First-principles data

Crystal & Space group & Method & Volume [Å³/atom] \\
\hline
MgSc₇In₈Te₁₆ & C2/m, No. 12 & r2SCAN+rVV10 & 29.9 \\
Cu₃In(BO₃)₂ & R3̄, No. 148 & r²SCAN & 10.6 \\
K₂BiNbO₆ & Pmc2₁, No. 26 & r²SCAN & 13.7 \\
SrYScHf2N5 & R3m & r²SCAN & 13.1 \\
Bi₂CrGeO₈ & P2₁/m, No. 11 & r²SCAN & 15.0 \\
NiMo₂O₇ & P1̄, No. 2 & HSE06 & 11.8 \\
KZr₂O₂N & P6₃mc, No. 186 & PBEsol & 13.2 \\
ScGa3N4 & Pmn21 & r²SCAN & 12.1 \\
chalcopyrite CaGeN₂ & - & r²SCAN & 13.2 \\
AgHf₄C₂S₄ & P2/m, No. 10 & r²SCAN & 17.5 \\
SrLa₃Al₄O₁₂ & Im3̄m, No. 229 & r²SCAN & 10.9 \\
PdBi₃ & P3̄m1, No. 164 & r²SCAN & 28.5 \\
Gd₂VO₂Se₂ & R3̄m, No. 166 & r²SCAN & 18.3 \\
actinium oxide iodide & P4/nmm, No. 129 & r2SCAN+rVV10 & 27.8 \\
AgIn(CO₃)₂ & R3̄, No. 148 & HSE06 & 12.0 \\
Os2Al3 & I4/mmm & r²SCAN & 13.7 \\